BaSr5Au4Zn4As8 in C2/m, at 1.5 GPa by r²SCAN → lattice parameter a 32.28 Å, cell length b 4.393 Å, lattice parameter c 7.604 Å, D_calc 7.048 g/cm³, avg. NN distance r_NN 2.719 Å, shortest Au–neighbor distance in the first coordination shell 2.511 Å
GdNbO4 in I41/a by HSE06 → maximum site-projected spin moment 6.843 μB
Pb4GaTaO8 in Cmmm by MACE-MPA-0 (machine-learned potential) → E_form -1.77 eV atom⁻¹
SrScPt2Ga2 in P-3m1 by HSEsol (remark: without LO-TO splitting) → highest phonon wavenumber at q = 0 (without LO–TO splitting) 246 cm⁻¹
K4TlInCl6 in C2/m, biaxial ε_∥ = +0.5%, (010) plane by HSE06 → lattice parameter a 7.861 Å, cell length b 13.55 Å, lattice parameter c 7.861 Å, D_calc 2.896 g/cm³, avg. NN distance r_NN 3.177 Å, shortest Cl–neighbor distance in the first coordination shell 3.164 Å
In2Ga2P3Sb in Cm, +3% biaxial strain in the (010) plane by r²SCAN → volume per atom 26.1 Å³/atom
SeOF2 in Pca21 by LDA → calculated min. direct gap 4.067 eV
MoIrCo in P21/m by r²SCAN → D_calc 14.51 g/cm³, avg. NN distance r_NN 2.560 Å, lattice parameter a 4.614 Å, cell length b 4.230 Å, lattice parameter c 4.667 Å, lattice parameter β (conventional cell) 119.3 degrees
Zr4FeN2 in Cmcm, spins ferromagnetic by SOGGA (remark: doubtful) → maximum site-projected spin moment 0.150 μB
KRbNaHoF6 in F-43m by PBEsol+SOC → maximum site-projected spin moment 3.748 μB, max. abs. orbital moment on a single atom 3.045 μB
CdGe2 in R-3m by r²SCAN-L → density of electronic states g(E) within roughly 0.2 eV on either side of the Fermi level 0.317 states/eV per atom, mean Fermi speed 9.867 10⁵ m/s
RuCu3Al4 in P4/mmm by rMS-RPBEl → density of electronic states g(E) within roughly 0.2 eV on either side of the Fermi level 0.256 states/eV per atom